a 2-atom Rh cluster on TiN(111), with a full layer of O in the places of the next N, lowest form found, unreacted with the surface; RPBE (remark: the same calculation in r2SCAN+rVV10 missed its lab check; rests on an intact structure that is metastable against reacting with the surface; an idealized termination); cluster binding energy per atom vs. separated adatoms on the surface (positive = bound) 0.24 eV; E_detach (one atom to an isolated adatom) 0.47 eV; per-atom energy with the bulk metal as zero 3.15 eV; mean adsorption energy per atom relative to free atoms (positive = exothermic) 1.84 eV
a 2-atom Ru cluster on hydroxylated α-Al2O3(0001), with 15.3 bridging OH per nm², lowest form found, unreacted with the surface; DFT (PBEsol) (remark: the same calculation in r2SCAN+rVV10 missed its lab check; rests on an intact structure that is metastable against reacting with the surface); cluster binding energy per atom vs. separated adatoms on the surface (positive = bound) 2.07 eV; E_detach (one atom to an isolated adatom) 4.15 eV
Mo_2 on α-cristobalite SiO2(101) with 4.9 F/nm², lowest form found, unreacted with the surface; rev-vdW-DF2 (remark: the same calculation in r2SCAN+rVV10 missed its lab check; rests on an intact structure that is metastable against reacting with the surface; a cluster changed between flat and heaped in this method); cluster binding energy per atom vs. separated adatoms on the surface (positive = bound) 2.19 eV; E_detach (one atom to an isolated adatom) 4.37 eV
a 2-atom Re cluster on Si(111), with one H on each top Si atom, lowest form found, including any reaction with the surface; HSE06+D3(BJ)//r²SCAN+rVV10 (remark: the same calculation in r2SCAN+rVV10 missed its lab check; it reacts with the surface, and a lower structure may well be missing; the program warned about an electronic state); cluster binding energy per atom vs. separated adatoms on the surface (positive = bound) 0.32 eV
supported Nb_4 cluster on a single layer of MoS2, lowest form found, unreacted with the surface; r²SCAN+rVV10 (remark: this method missed its lab check; rests on an intact structure that is metastable against reacting with the surface); cluster binding energy per atom vs. separated adatoms on the surface (positive = bound) 1.70 eV; E_detach (one atom to an isolated adatom) 2.26 eV; per-atom energy with the bulk metal as zero 2.43 eV; mean adsorption energy per atom relative to free atoms (positive = exothermic) 4.33 eV; splitting energy into 2-atom + 2-atom adsorbed clusters 3.18 eV
Sn_3 adsorbed on the (2×2) O(hcp)/Ru(0001) surface at 0.25 ML O coverage, lowest form found, unreacted with the surface; r²SCAN+rVV10 (remark: this method missed its lab check; the slab's magnetism may be an artefact); cluster binding energy per atom vs. separated adatoms on the surface (positive = bound) 0.11 eV; E_detach (one atom to an isolated adatom) 0.40 eV; mean adsorption energy per atom relative to free atoms (positive = exothermic) 4.37 eV